compound; case; method; remark; height of its centre of mass above the sheet's mid-plane [Å]; lateral distance of the center of mass from the defect center [Å]; Bader charge of the molecule's atoms together [e]; shortest H(molecule)–Mo(sheet) distance [Å]; H-H distance between the molecule's formerly bonded atoms [Å]; maximum atomic displacement in the sheet [Å]
one H2 molecule on free-standing monolayer 1H-MoS2 with two neighbouring S vacancies in the upper face; in a dissociated chemisorbed configuration; r2SCAN+rVV10; one such state, which may not be the lowest; 0.95; 0.01; -0.80; 1.97; 3.331; 0.11